Computed values

| Crystal | Symmetry | Case | experiment | Functional | Remark | Top optical phonon [cm-1] |
|---|---|---|---|---|---|---|
| alpha-germanium telluride | R3m | P = 4.5 GPa | GeTe (rhombohedral, R3m) at ambient pressure: highest zone-centre phonon 122 cm⁻¹ (A1 mode, Raman) | PBEsol | without LO-TO splitting | 98 |
| InAl3P4 | R3m | - | - | PBEsol | without LO-TO splitting | 455 |
| S$_{2}$TlY | R$\bar{3}$m | - | - | WC | without LO-TO splitting | 271 |
| blue gold (AuIn$_{2}$) | - | P = 4 GPa | - | PBE | without LO-TO splitting | 125 |